Simulation summary

| Crystal | Space group | System | Functional | Remark | Result | experimental value |
|---|---|---|---|---|---|---|
| H2N-Si(O)-O-Si-OH dimer structure (ε = −1%) | - | - | Quantum ESPRESSO (PBE, equivalent core) | - | N 1s shift 0.61 eV; Si 2p shift of the left atom 2.15 eV | - |
| tetragonal BiOI(001) slab | - | against: InP | HSE06, with the vacuum from r2SCAN+rVV10 | - | ionisation energy by HSE06 6.95 eV; electron affinity by HSE06 4.62 eV | - |
| CdTe grown at 700 °C with anion share 0.1, incorporating 50% ZnTe and 10^18.2 arsenic atoms per cm³ | - | - | HSE (33% exact exchange) defect energies in mass action | - | log10 of the holes per cm³ 17.90; log10 of the compensating charge per cm³ 17.01; supersaturation -0.213 eV | - |
| PbSb2O6-type SrSb2O6 | - | - | DFT-r2SCAN | - | calculated least direct gap 4.02 eV | - |
| orthorhombic Mg2NbIr3Sb3 | Imm2 | - | DFT-r2SCAN | - | magnetic moment 0.00 μB per atom | - |
| CuGaSe2 grown in a hydrogen ambient (10^−2 bar, 750 °C, anion share 1, Cu share 1) with Cd at a doping level of 10^17.9 cm⁻³ and given a post-growth anneal at 400 °C | - | - | VASP (PBEsol) | - | supersaturation -0.742 eV | - |
| orthorhombic TlHgAsS3 | Cmce | - | DFT-HSE06 | - | calculated least direct gap 2.47 eV | - |
| Y3ThN4 | R-3m | (01-18) surface | DFT-PBE | - | work function 1.84 eV | - |
| tetragonal Na3VO4 | P-421c | no spin | DFT-r2SCAN | - | density 3.00 g/cm³; cohesive energy 4.71 eV/atom | Na3VO4 (cubic): density = 2.722 g/cm³ |
| rhombohedral YBiO3 | R-3 | - | r2SCAN+D4 | - | density 6.87 g/cm³; energy above competing phases 115 meV/atom | - |
| threefold vacancy beside Sn in HfO2 at Δμ(O) = −3 eV | - | - | VASP (HSE06 single points, Freysoldt) | - | depth of the first electron 2.33 eV; relaxation energy of the first electron 1.72 eV; correlation energy U -0.581 eV; binding energy 0.390 eV | - |
| hexagonal LiNbTe2 | P63/mmc | - | r2SCAN+rVV10 | - | volume 22.6 Å³ per atom | - |
| Na-doped SnO (10^16.3 cm⁻³) grown at 400 °C with an anion share of 1 | - | - | VASP (PBEsol with hybrid band edges) | an upper limit | log10 of the compensating charge per cm³ 12 | - |
| chrysoberyl (BeAl2O4) | - | - | GW (G0W0@r2SCAN) | - | calculated band gap 9.99 eV | band gap = 9.0 eV (approximate value) |
| CuTa3O8 | C2/c | - | DFT-r2SCAN | - | volume 11.6 Å³ per atom | - |
| tetragonal RuPtAl2 | P4/mmm | - | DFT-r2SCAN | - | formation energy -1.01 eV per atom | - |